First-principles data

The band of the Si-O stretch of O bonded to Mo and Si (mixed with the Mo-O stretch of O bonded to Mo and Si; one mode per cell) at the reacting site after the step O-MoOCl3* + NH3 → O-MoOCl2(NH2)* + HCl (earlier: MoOCl4 binds at O-H and loses Cl as HCl) on α-cristobalite SiO2(101) slab bearing 4.9 single silanols (≡Si-OH) per square nanometer of surface (simulation cell of 1.6 nm²) was studied in PBEsol (remark: not checked against measurements; the product may have lower forms), where its infrared intensity (per cell, field normal to the surface) equals 200 km/mol.